Calculated properties

At the PET-OMat-S (machine-learned potential) level, 24R-SiC [R3m] (-0.5% biaxial strain in the (0001) plane) shows an energy relative to the unstrained cell of 0.954 meV/atom and a mean in-plane stress, positive in tension of -2.939 GPa.
According to LDA, Mn3C [Cmcm] (at 6 GPa) (remark: doubtful) has a density of states within about 0.2 eV of the Fermi level of 1.085 states/eV per atom.